Computed values

With hybrid DFT (HSE06), we obtain for Ca on Ga's site next to Cd on Ga's site in wurtzite GaN (space group P63mc) (charge -1, spin 1/2, about Cs symmetry) a total spin population on the Ca atoms of 0.04 electrons, a total spin population on the Cd atoms of 0.02 electrons, a total spin population on the Ga atoms of -0.01 electrons and a total spin population on the N atoms of 0.96 electrons.